DFT results

Si substituting for Ru at the coincidence interface of RuAl(110) with O-terminated α-quartz SiO2(0001), most stable site, one solute atom per 1.26 nm², matched at 10:6 surface cells, rotated by 0°, SiO2 strained by 1.1% and -1% by r2SCAN (remark: an idealized interface, with no sites tried inside the SiO2; the partner has distorted; may not be fully relaxed; the host has moments that may be an artifact; the interface was relaxed in a higher electronic state) → solute-to-nearest-Ru distance for the Si solute 2.37 Å, solute-to-nearest-Al distance for the Si solute 2.93 Å, net Bader charge of the Si solute 0.75 e, V_Vor(Si solute) 13.7 Å^3